Simulation summary

Mn4Ni15Pd (P4/mmm) by r2SCAN meta-GGA -> volume 11.3 Å³/atom
LiCr(PO4)(OH) (P-1) by HSE06 hybrid DFT -> calculated band gap 4.78 eV
BaLaAg10 (Pmmm) by r2SCAN meta-GGA -> unscreened plasma energy of free electrons 4.26 eV, least unscreened plasma energy over polarisations 3.08 eV, lowest plasmon 3.26 eV, width of clear window above plasmon 0.00 eV, plasmonic quality −ε1/ε2 at 633 nm 1.0, sunlight absorbed by an opaque piece 29 %
W2Co21B6 (Fm-3m) by r2SCAN meta-GGA -> plasma frequency 2.44 eV, rms Fermi velocity 1.69 ×10⁵ m/s, resistivity times mean free path 18.5 ×10⁻¹⁶ Ω m², spin polarisation of current 57 %
YPd14Au (P4/mmm) by r2SCAN meta-GGA -> reflectance (450 nm) 58 %, reflectance (550 nm) 63 %, reflectance (633 nm) 67 %, reflectance (650 nm) 69 %
Au4Zn2In (Cmcm) by r2SCAN meta-GGA -> resistivity times mean free path along worst axis 18.8 ×10⁻¹⁶ Ω m²
Ba2Au4AlSi3 (P-4m2) by r2SCAN meta-GGA -> mean Bader charge (Ba) 1.28 e, mean Bader charge (Au) -1.22 e, mean Bader charge (Al) 1.59 e, mean Bader charge (Si) 0.25 e
Ac2Hg3O6 (C2/m) by r²SCAN shifted to the HSE06 gap -> refractive index at 589 nm (along b) 1.98, refractive index at 589 nm (at 5° from a) 2.00, refractive index at 589 nm (nearly perpendicular to the ab plane) 2.33
Y3Rh7Ge4 (C2/m) by r2SCAN meta-GGA -> states at the Fermi level per eV per atom of its element (Y 4d) 0.40, states at the Fermi level per eV per atom of its element (Rh 4d) 0.39, states at the Fermi level per eV per atom of its element (Ge 4s) 0.030, states at the Fermi level per eV per atom of its element (Ge 4p) 0.26
ordered Zr0.5Ti0.5Al (P4/mmm) by r2SCAN meta-GGA -> reflectance (450 nm) 49 %, reflectance (550 nm) 49 %, reflectance (633 nm) 51 %, reflectance (650 nm) 51 %
NbV2Al4 (I4/mmm) by r2SCAN meta-GGA -> quadrupole coupling size (V) 6.38 MHz, highest NQR line (V) 1.37 MHz, field gradient Vzz (Al) -2.14 ×10²¹ V/m², field gradient's asymmetry (Al) 0.09, quadrupole coupling size (Al) 7.57 MHz, highest NQR line (Al) 2.27 MHz
Ba2LuInSe5 (Cmc21) by r²SCAN+rVV10 -> formation energy -1.91 eV/atom